DFT results

Formula  Space group  Method  Result
SrY3Se4  Cmmm  r2SCAN+rVV10  unscreened Drude plasma energy 4.81 eV; lowest unscreened intraband plasma energy over electric-field directions 4.63 eV; ħω of the lowest plasmon 2.38 eV; width of the transparency window above the plasmon 0.00 eV; −ε$_{1}$/ε$_{2}$ at 633 nm 1.6; solar absorptivity of the opaque material 38 %
As1 La2 P1 Pd6  Pmmn, No. 59  r2SCAN  unscreened Drude plasma energy 3.17 eV; lowest unscreened intraband plasma energy over electric-field directions 3.08 eV; ħω of the lowest plasmon 11.17 eV; −ε$_{1}$/ε$_{2}$ at 633 nm 0.02; solar absorptivity of the opaque material 47 %; visible light transmission (VLT) through a 10 nm film 32 %
Rh3SnB  R-3m  r2SCAN  unscreened Drude plasma energy 2.95 eV; lowest unscreened intraband plasma energy over electric-field directions 2.68 eV; ħω of the lowest plasmon 16.60 eV; solar absorptivity of the opaque material 40 %; visible light transmission (VLT) through a 10 nm film 14 %; energy width ΔE of the hyperbolic window 0.00 eV
Ba2CaLa  P4mm  r2SCAN  unscreened Drude plasma energy 1.20 eV; ħω of the lowest plasmon 7.67 eV; −ε$_{1}$/ε$_{2}$ at 633 nm 0.48; solar absorptivity of the opaque material 42 %; visible light transmission (VLT) through a 10 nm film 43 %; energy width ΔE of the hyperbolic window 0.00 eV
Al3 Ca1 Cu2  Cmcm, No. 63  r2SCAN  unscreened Drude plasma energy 3.22 eV; lowest unscreened intraband plasma energy over electric-field directions 2.29 eV; ħω of the lowest plasmon 13.50 eV; solar absorptivity of the opaque material 41 %; visible light transmission (VLT) through a 10 nm film 14 %; energy width ΔE of the hyperbolic window 0.00 eV
Gd1 Sb1  Fm-3m, No. 225  r2SCAN+rVV10  unscreened Drude plasma energy 1.95 eV; ħω of the lowest plasmon 14.99 eV; solar absorptivity of the opaque material 59 %; visible light transmission (VLT) through a 10 nm film 36 %; mean imaginary part of the interband dielectric function from 800 to 2500 nm 11
Au2 Ca1 Sn3  C2/m, No. 12  r2SCAN  unscreened Drude plasma energy 4.46 eV; lowest unscreened intraband plasma energy over electric-field directions 3.67 eV; ħω of the lowest plasmon 12.18 eV; −ε$_{1}$/ε$_{2}$ at 633 nm 0.24; solar absorptivity of the opaque material 34 %; visible light transmission (VLT) through a 10 nm film 19 %
Ag3 Ca1 Sb2  Immm, No. 71  r2SCAN  unscreened Drude plasma energy 1.58 eV; lowest unscreened intraband plasma energy over electric-field directions 0.95 eV; ħω of the lowest plasmon 11.97 eV; solar absorptivity of the opaque material 51 %; visible light transmission (VLT) through a 10 nm film 18 %; energy width ΔE of the hyperbolic window 0.07 eV
Ca2 P1 Sb2 Sc2  I4/mmm, No. 139  r2SCAN+rVV10  unscreened Drude plasma energy 2.25 eV; lowest unscreened intraband plasma energy over electric-field directions 1.01 eV; ħω of the lowest plasmon 14.36 eV; solar absorptivity of the opaque material 63 %; visible light transmission (VLT) through a 10 nm film 39 %; energy width ΔE of the hyperbolic window 0.18 eV
Ga6 In1 Zn6  Immm, No. 71  r2SCAN  unscreened Drude plasma energy 7.88 eV; lowest unscreened intraband plasma energy over electric-field directions 7.05 eV; ħω of the lowest plasmon 13.11 eV; −ε$_{1}$/ε$_{2}$ at 633 nm 1.9; solar absorptivity of the opaque material 11 %; visible light transmission (VLT) through a 10 nm film 9 %
Al1 Rh4 Sc2 Zn1  P4/mmm, No. 123  r2SCAN  unscreened Drude plasma energy 4.56 eV; ħω of the lowest plasmon 13.58 eV; −ε$_{1}$/ε$_{2}$ at 633 nm 0.40; solar absorptivity of the opaque material 43 %; visible light transmission (VLT) through a 10 nm film 38 %; energy width ΔE of the hyperbolic window 0.00 eV
Ba2Pd5Au5  Pmmm  r2SCAN  unscreened Drude plasma energy 3.80 eV; lowest unscreened intraband plasma energy over electric-field directions 2.73 eV; ħω of the lowest plasmon 23.26 eV; solar absorptivity of the opaque material 47 %; visible light transmission (VLT) through a 10 nm film 25 %; energy width ΔE of the hyperbolic window 0.00 eV
Ca1 Pt2 Si1 Sn1  P4/nmm, No. 129  r2SCAN  unscreened Drude plasma energy 5.06 eV; lowest unscreened intraband plasma energy over electric-field directions 3.42 eV; ħω of the lowest plasmon 14.57 eV; −ε$_{1}$/ε$_{2}$ at 633 nm 0.66; solar absorptivity of the opaque material 36 %; visible light transmission (VLT) through a 10 nm film 33 %
RuB  Immm  r2SCAN  unscreened Drude plasma energy 5.89 eV; lowest unscreened intraband plasma energy over electric-field directions 3.29 eV; ħω of the lowest plasmon 14.74 eV; solar absorptivity of the opaque material 46 %; visible light transmission (VLT) through a 10 nm film 42 %; energy width ΔE of the hyperbolic window 1.00 eV
Hf3Pd2ZnAl3  P-62m  r2SCAN  unscreened Drude plasma energy 3.02 eV; lowest unscreened intraband plasma energy over electric-field directions 2.30 eV; ħω of the lowest plasmon 15.68 eV; −ε$_{1}$/ε$_{2}$ at 633 nm 0.13; solar absorptivity of the opaque material 40 %; visible light transmission (VLT) through a 10 nm film 20 %
Au7 Cu5  C2/m, No. 12  r2SCAN  unscreened Drude plasma energy 7.42 eV; lowest unscreened intraband plasma energy over electric-field directions 7.09 eV; −ε$_{1}$/ε$_{2}$ at 633 nm 1.2; solar absorptivity of the opaque material 22 %; visible light transmission (VLT) through a 10 nm film 40 %; energy width ΔE of the hyperbolic window 0.00 eV
Au1 Ni3 Sc4  R-3m, No. 166  r2SCAN  unscreened Drude plasma energy 5.73 eV; lowest unscreened intraband plasma energy over electric-field directions 5.66 eV; ħω of the lowest plasmon 12.80 eV; −ε$_{1}$/ε$_{2}$ at 633 nm 0.10; solar absorptivity of the opaque material 40 %; visible light transmission (VLT) through a 10 nm film 48 %
Hf1 Ni2 Si1  P6$_{3}$/mmc, No. 194  r2SCAN  unscreened Drude plasma energy 3.76 eV; lowest unscreened intraband plasma energy over electric-field directions 2.31 eV; ħω of the lowest plasmon 16.88 eV; solar absorptivity of the opaque material 50 %; visible light transmission (VLT) through a 10 nm film 31 %; energy width ΔE of the hyperbolic window 0.13 eV
Ni1 Pd1 Sc2  Fm-3m, No. 225  r2SCAN  unscreened Drude plasma energy 6.53 eV; ħω of the lowest plasmon 11.54 eV; −ε$_{1}$/ε$_{2}$ at 633 nm 0.37; solar absorptivity of the opaque material 39 %; visible light transmission (VLT) through a 10 nm film 49 %; mean imaginary part of the interband dielectric function from 800 to 2500 nm 9.7
W2Co3Si  P63/mmc  r2SCAN  unscreened Drude plasma energy 2.97 eV; lowest unscreened intraband plasma energy over electric-field directions 2.71 eV; solar absorptivity of the opaque material 39 %; visible light transmission (VLT) through a 10 nm film 16 %; energy width ΔE of the hyperbolic window 0.00 eV; mean imaginary part of the interband dielectric function from 800 to 2500 nm 51
hexagonal NiSb  -  r2SCAN  unscreened Drude plasma energy 6.43 eV; lowest unscreened intraband plasma energy over electric-field directions 6.14 eV; ħω of the lowest plasmon 17.32 eV; −ε$_{1}$/ε$_{2}$ at 633 nm 0.41; solar absorptivity of the opaque material 37 %; visible light transmission (VLT) through a 10 nm film 33 %
Al9 Ca2 Sr3  R-3m, No. 166  r2SCAN  unscreened Drude plasma energy 3.29 eV; lowest unscreened intraband plasma energy over electric-field directions 1.58 eV; ħω of the lowest plasmon 12.27 eV; solar absorptivity of the opaque material 39 %; visible light transmission (VLT) through a 10 nm film 20 %; energy width ΔE of the hyperbolic window 0.00 eV
Al6 Au1 Ca1  P4/mmm, No. 123  r2SCAN  unscreened Drude plasma energy 4.22 eV; lowest unscreened intraband plasma energy over electric-field directions 3.65 eV; ħω of the lowest plasmon 13.38 eV; solar absorptivity of the opaque material 41 %; visible light transmission (VLT) through a 10 nm film 14 %; energy width ΔE of the hyperbolic window 0.00 eV
MgPtCu2  I-4m2  r2SCAN  unscreened Drude plasma energy 6.82 eV; lowest unscreened intraband plasma energy over electric-field directions 6.18 eV; ħω of the lowest plasmon 14.39 eV; −ε$_{1}$/ε$_{2}$ at 633 nm 0.59; solar absorptivity of the opaque material 31 %; visible light transmission (VLT) through a 10 nm film 28 %
Al1 V6 W5  Immm, No. 71  r2SCAN  unscreened Drude plasma energy 4.23 eV; lowest unscreened intraband plasma energy over electric-field directions 3.92 eV; ħω of the lowest plasmon 23.07 eV; −ε$_{1}$/ε$_{2}$ at 633 nm 0.13; solar absorptivity of the opaque material 36 %; visible light transmission (VLT) through a 10 nm film 19 %
La1 Pd4 S2  P4$_{2}$/mnm, No. 136  r2SCAN  unscreened Drude plasma energy 2.63 eV; lowest unscreened intraband plasma energy over electric-field directions 1.95 eV; ħω of the lowest plasmon 14.76 eV; solar absorptivity of the opaque material 53 %; visible light transmission (VLT) through a 10 nm film 26 %; energy width ΔE of the hyperbolic window 0.00 eV
Ag1 Au3  Cmmm, No. 65  r2SCAN  unscreened Drude plasma energy 8.75 eV; lowest unscreened intraband plasma energy over electric-field directions 8.50 eV; −ε$_{1}$/ε$_{2}$ at 633 nm 8.0; solar absorptivity of the opaque material 19 %; visible light transmission (VLT) through a 10 nm film 64 %; energy width ΔE of the hyperbolic window 0.00 eV
Ca3Pd4Ga2  C2/m  r2SCAN  unscreened Drude plasma energy 4.69 eV; lowest unscreened intraband plasma energy over electric-field directions 2.82 eV; ħω of the lowest plasmon 10.90 eV; −ε$_{1}$/ε$_{2}$ at 633 nm 0.89; solar absorptivity of the opaque material 35 %; visible light transmission (VLT) through a 10 nm film 46 %
As4 Pd6 Y1  P-6m2, No. 187  r2SCAN  unscreened Drude plasma energy 3.11 eV; lowest unscreened intraband plasma energy over electric-field directions 2.51 eV; ħω of the lowest plasmon 16.25 eV; −ε$_{1}$/ε$_{2}$ at 633 nm 0.17; solar absorptivity of the opaque material 43 %; visible light transmission (VLT) through a 10 nm film 37 %
Au1 Ca3  Pnma, No. 62  r2SCAN  unscreened Drude plasma energy 2.90 eV; lowest unscreened intraband plasma energy over electric-field directions 2.73 eV; ħω of the lowest plasmon 3.96 eV; width of the transparency window above the plasmon 0.00 eV; −ε$_{1}$/ε$_{2}$ at 633 nm 1.2; solar absorptivity of the opaque material 29 %
Ba5La3Te8  R-3m  r2SCAN+rVV10  unscreened Drude plasma energy 3.13 eV; ħω of the lowest plasmon 11.00 eV; solar absorptivity of the opaque material 72 %; visible light transmission (VLT) through a 10 nm film 90 %; energy width ΔE of the hyperbolic window 0.00 eV; mean imaginary part of the interband dielectric function from 800 to 2500 nm 1.5
La2 Pt1 Rh1  Amm2, No. 38  r2SCAN  unscreened Drude plasma energy 4.39 eV; lowest unscreened intraband plasma energy over electric-field directions 3.89 eV; ħω of the lowest plasmon 10.67 eV; solar absorptivity of the opaque material 45 %; visible light transmission (VLT) through a 10 nm film 20 %; energy width ΔE of the hyperbolic window 0.00 eV